DFT results

Within r2SCAN with HSE06 band edges, Co at the Mg position in high-pressure clinoenstatite (MgSiO₃) (reduced coordinates (0, 0.1, 0.25), position 4e) is found to have a transition level ε(2+/+) measured from the VBM of 0.11 eV.